GGA-PBE run on monoclinic S2SeZn3 (Cm), neutral S_Se, +1.2% biaxial strain in the (11-20) plane (cubic {110}), 24-atom supercell finished: average outward breathing displacement of the defect's nearest neighbours = -0.077 angstrom, displacement d_max of the most displaced host atom = 0.092 angstrom
LDA run on cubic scandium nitride (ScN) (Fm-3m), neutral V_Sc, 32-atom simulation cell finished: average outward breathing displacement of the defect's nearest neighbours = 0.123 angstrom, displacement d_max of the most displaced host atom = 0.123 angstrom
PBE+D3(BJ) run on NbW3S8 (Pmm2), neutral S vacancy (site 1 of 4), 24-atom cell finished: average outward breathing displacement of the defect's nearest neighbours = -0.037 angstrom, displacement d_max of the most displaced host atom = 0.048 angstrom
r²SCAN run on tetragonal CNZr2 (P4/mmm), neutral V_Zr (next to 4 C and 2 N), 32-atom simulation cell finished: average outward breathing displacement of the defect's nearest neighbours = 0.097 angstrom, displacement d_max of the most displaced host atom = 0.116 angstrom
GGA-PBE run on tetragonal NbRu6TaTi4 (I4mm), neutral Ta_Ru (next to 2 Nb and 6 Ti), 24-atom simulation cell finished: average outward breathing displacement of the defect's nearest neighbours = 0.008 angstrom, displacement d_max of the most displaced host atom = 0.031 angstrom
LDA run on Cd2Sn2SSe3 (R3m), neutral Sn vacancy (next to 6 Se), 32-atom cell finished: average outward breathing displacement of the defect's nearest neighbours = -0.019 angstrom, displacement d_max of the most displaced host atom = 0.181 angstrom
GGA-PBEsol run on monoclinic MgO4Zn3 (Pm), neutral Zn_Mg, 32-atom simulation cell finished: average outward breathing displacement of the defect's nearest neighbours = 0.009 angstrom, displacement d_max of the most displaced host atom = 0.023 angstrom
PBE+D3(BJ) run on Ta2W2Se5Te3 (P3m1), neutral Te-on-W antisite (next to 6 Se), 36-atom cell finished: average outward breathing displacement of the defect's nearest neighbours = 0.216 angstrom, displacement d_max of the most displaced host atom = 0.290 angstrom
GGA-PBE run on Ca3Al2Ge2 (Immm), neutral Ca vacancy (7-fold site), 35-atom cell finished: average outward breathing displacement of the defect's nearest neighbours = -0.049 angstrom, displacement d_max of the most displaced host atom = 0.429 angstrom
PBE+D3(BJ) run on Ga8Se5S3 (Cm), neutral Se vacancy (site 1 of 5), 32-atom cell finished: average outward breathing displacement of the defect's nearest neighbours = -0.106 angstrom, displacement d_max of the most displaced host atom = 0.451 angstrom
GGA-PBE run on half-Heusler MgPtSb (F-43m), neutral Pt vacancy, 24-atom cell finished: average outward breathing displacement of the defect's nearest neighbours = -0.028 angstrom, displacement d_max of the most displaced host atom = 0.070 angstrom
GGA-PBE run on tetragonal HfO8Si2Sn (I-4m2), neutral Si_Sn, 48-atom simulation cell finished: average outward breathing displacement of the defect's nearest neighbours = -0.076 angstrom, displacement d_max of the most displaced host atom = 0.318 angstrom
GGA-PBE run on cubic SiSn7 (P-43m), neutral Sn_Si, 32-atom simulation cell finished: average outward breathing displacement of the defect's nearest neighbours = 0.190 angstrom, displacement d_max of the most displaced host atom = 0.190 angstrom
r²SCAN run on RbAu4In6 (P-6m2), neutral Au-on-In antisite (11-fold site), 33-atom cell finished: average outward breathing displacement of the defect's nearest neighbours = -0.043 angstrom, displacement d_max of the most displaced host atom = 0.128 angstrom
GGA-PBE run on tetragonal MoW (P4/mmm), neutral Mo_W, 32-atom supercell at +0.75% (001) epitaxial strain finished: average outward breathing displacement of the defect's nearest neighbours = -0.002 angstrom, displacement d_max of the most displaced host atom = 0.002 angstrom
GGA-PBE run on tetragonal NiSi2Ti (P4/mmm), neutral V_Si, 32-atom simulation cell finished: average outward breathing displacement of the defect's nearest neighbours = -0.029 angstrom, displacement d_max of the most displaced host atom = 0.210 angstrom
GGA-PBEsol run on VNbC2 (P-6m2), neutral Nb vacancy, 36-atom cell finished: average outward breathing displacement of the defect's nearest neighbours = 0.129 angstrom, displacement d_max of the most displaced host atom = 0.256 angstrom
LDA run on rhombohedral CHfNTa (R3m), neutral V_Ta, 28-atom simulation cell finished: average outward breathing displacement of the defect's nearest neighbours = 0.078 angstrom, displacement d_max of the most displaced host atom = 0.125 angstrom
GGA-PBE run on marcasite-type osmium diphosphide (Pnnm), neutral V_P, 24-atom simulation cell finished: average outward breathing displacement of the defect's nearest neighbours = 0.167 angstrom, displacement d_max of the most displaced host atom = 0.317 angstrom
GGA-PBEsol run on orthorhombic Mg2N4SiSn (Ama2), neutral Si_Sn, 32-atom simulation cell finished: average outward breathing displacement of the defect's nearest neighbours = -0.265 angstrom, displacement d_max of the most displaced host atom = 0.302 angstrom
GGA-PBEsol run on monoclinic Ge2N4Si (Cc), neutral V_Ge (site 1 of 2), 28-atom simulation cell finished: average outward breathing displacement of the defect's nearest neighbours = -0.018 angstrom, displacement d_max of the most displaced host atom = 0.102 angstrom
r²SCAN run on cubic Al4RhRu3 (Im-3m), neutral V_Ru, 32-atom simulation cell finished: average outward breathing displacement of the defect's nearest neighbours = 0.031 angstrom, displacement d_max of the most displaced host atom = 0.037 angstrom
GGA-PBE run on Zr3Ti2C5 (C2/m), neutral Zr vacancy (site 1 of 2), 30-atom cell finished: average outward breathing displacement of the defect's nearest neighbours = 0.078 angstrom, displacement d_max of the most displaced host atom = 0.120 angstrom
GGA-PBE run on rhombohedral AsGaInP (R3m), neutral V_P, 28-atom simulation cell finished: average outward breathing displacement of the defect's nearest neighbours = -0.198 angstrom, displacement d_max of the most displaced host atom = 0.412 angstrom
rev-vdW-DF2 run on brucite-type H2NiO2, neutral V_O, 45-atom supercell at +0.75% (0001) epitaxial strain finished: average outward breathing displacement of the defect's nearest neighbours = -1.051 angstrom, displacement d_max of the most displaced host atom = 1.051 angstrom
LDA run on zincblende gallium nitride (F-43m), neutral V_N, 32-atom simulation cell finished: average outward breathing displacement of the defect's nearest neighbours = -0.060 angstrom, displacement d_max of the most displaced host atom = 0.060 angstrom
GGA-PBEsol run on orthorhombic O4SiSn (Cmmm), neutral Sn_Si, 24-atom simulation cell finished: average outward breathing displacement of the defect's nearest neighbours = 0.174 angstrom, displacement d_max of the most displaced host atom = 0.205 angstrom
PBE+D3(BJ) run on alpha-TiNI (Pmmn), neutral N vacancy, 24-atom cell finished: average outward breathing displacement of the defect's nearest neighbours = 0.117 angstrom, displacement d_max of the most displaced host atom = 0.366 angstrom
GGA-PBEsol run on monoclinic Al3As6Ga2In (Pm), neutral V_As (site 5 of 6), 24-atom simulation cell finished: average outward breathing displacement of the defect's nearest neighbours = -0.213 angstrom, displacement d_max of the most displaced host atom = 0.523 angstrom
LDA run on trigonal GeSi2 (P3m1), neutral V_Ge (site 3 of 4), 48-atom simulation cell finished: average outward breathing displacement of the defect's nearest neighbours = -0.350 angstrom, displacement d_max of the most displaced host atom = 0.594 angstrom
r²SCAN run on rock-salt ZrN (Fm-3m), neutral Zr vacancy, 32-atom cell finished: average outward breathing displacement of the defect's nearest neighbours = 0.071 angstrom, displacement d_max of the most displaced host atom = 0.071 angstrom
GGA-PBEsol run on trigonal Al2GaSb3 (P3m1), neutral V_Sb (next to 4 Al), 24-atom simulation cell finished: average outward breathing displacement of the defect's nearest neighbours = -0.340 angstrom, displacement d_max of the most displaced host atom = 0.726 angstrom